Within DFT-PBEsol, PtZrP2 (space group P4/nmm) is found to have a calculated band gap of 0.0 eV.